DFT results

Sc<sub>2</sub>ZrAl<sub>5</sub> (I4/mmm); r²SCAN; Im ε<sub>inter</sub> at ħω = 0.5 eV: 48; Im ε<sub>inter</sub> at ħω = 0.75 eV: 25; Im ε<sub>inter</sub> at ħω = 1 eV: 23; Im ε<sub>inter</sub> at ħω = 1.25 eV: 20; Im ε<sub>inter</sub> at ħω = 1.5 eV: 27; Im ε<sub>inter</sub> at ħω = 2 eV: 31